LaCo2Sn2B (P4/mmm); OFR2; net magnetization: 0.35 μB/atom
BaGa2Se2Te2 (Cccm); HISS; computed minimum direct band gap: 2.248 eV; directionally averaged hole effective mass (harmonic mean): 0.619 m_0; G_Hill: 15.50 GPa; Hill-averaged Young's modulus: 38.98 GPa; VRH Poisson's ratio: 0.257; polycrystalline longitudinal sound velocity: 3.077 km/s
CaScZn4 (Pmmm); PET-MAD-S 1.6 (machine-learned potential); lowest q = 0 optical phonon frequency ν_opt (minus sign if imaginary): 88.97 cm^-1
Ba8SiGe3O16 (Pm); r²SCAN (remark: doubtful); directionally averaged hole effective mass (harmonic mean): 3.469 m_0
Lu2BiAsO8 (C2), (001) in-plane biaxial strain of +2.4%, no out-of-plane cell relaxation; HSE12; computed minimum direct band gap: 3.357 eV
rhombohedral BaBiO3 (R-3), +1.6% uniaxial strain along [0001]; M06-SX; computed band gap: 1.35 eV
tungsten, ε_[111] = +0.5%, uniaxial; EAM (force field); energy relative to the unstrained structure: 0.477 meV atom⁻¹; σ (uniaxial, tension positive): 1.948 GPa
VCr3W2 (Amm2); GGA-PBEsol; formation energy: -0.01 eV/atom
Ta2Mo3 (I4/mmm); r²SCAN+D3(BJ)+SOC; D(E) averaged from about 0.2 eV below to about 0.2 eV above E_F: 0.516 states/eV per atom
Ag2ZrSeTe2 (Cmc21); HSE06 (remark: doubtful); CBM effective mass: 0.44 m_0
Cs2GeF2Cl4 (I4/mmm), under 2 GPa pressure; r²SCAN+D3(BJ); average ε_∞: 2.712; mean long-wavelength refractive index: 1.647; birefringence n_∥ − n_⊥ relative to the optic axis: -0.066
Zr2WC2 (R3m), at the lattice parameters of Ti2WC2; r²SCAN; mean NN distance: 2.124 angstrom; average first-shell bond length around the Zr site: 2.189 angstrom
Ta4AlSi (I422); GGA-PBEsol; compression modulus: 208 GPa
BiGaSeO6 (P312); r²SCAN; ε_s: 29.2
SnSi9 (I-4); PET-OMAD-S (machine-learned potential); mean atomic volume: 21.2 A^3/atom
calcium fluoroberyllate (I41/a); SevenNet-0 (machine-learned potential); mean atomic volume: 11.2 A^3/atom
TaW3Ag2 (Cmmm); LDA; D(E) averaged from about 0.2 eV below to about 0.2 eV above E_F: 0.641 states/eV per atom
Ga2Se2Te (I41md), (110) in-plane biaxial strain of -4.5%, no out-of-plane cell relaxation; r²SCAN; lowest q = 0 optical phonon frequency ν_opt (minus sign if imaginary): 49.51 cm^-1
γ-indium monoselenide (R3m), ε_[11-20] = -1.6%, uniaxial; rev-vdW-DF2; energy relative to the unstrained structure: 1.373 meV atom⁻¹; σ (uniaxial, tension positive): -0.874 GPa
Pt4I3Br5 (P1); r²SCAN; max. Γ phonon freq. (computed cell): 232.8 cm^-1; mixing energy relative to PtI2 and PtBr2 in the P21/c structure: 8.172 meV atom⁻¹
Ti2Pd2GeSi (R3m); HSE06; crystallographic density D_x: 6.750 g/cc; mean NN distance: 2.525 angstrom; cell parameter a: 4.144 angstrom; cell parameter along the c axis: 40.62 angstrom; mean bond length between the Pd site and its 8 nearest neighbours: 2.538 angstrom
AlB4N5 (I-4m2), -2% uniaxial strain along [110]; HSE06; computed band gap: 4.40 eV
Ag5Sn (P-62m), -2% isotropic strain within the (0001) plane; PET-OMat-S (machine-learned potential); lowest q = 0 optical phonon frequency ν_opt (minus sign if imaginary): 51.27 cm^-1
Ge5SSeTe3 (Cm), -1% isotropic strain within the (001) plane; r²SCAN (remark: without LO-TO splitting); highest-frequency Γ mode without LO–TO splitting: 249 cm^-1